DFT results

We ran LAK on r2SCAN geometries on a Zn atom (bonded to 5 O; to 4 O without the defect; 3.46 Å from the defect) at interstitial H (charge -1; as H on metal; nearest metals Zn at 1.7 Å, In at 1.9 Å, Zn at 2.7 Å, In at 2.9 Å and Ga at 3.3 Å) in amorphous InGaZnO4 (a-InGaZnO4) (remark: such values missed their lab check; a learned potential made the glass; usually not the lowest form at this charge; includes a lasting rearrangement of the glass; the sign means little, as η is near 1) and found that its ⁶⁷Zn quadrupolar coupling constant C_Q is 12.7 MHz.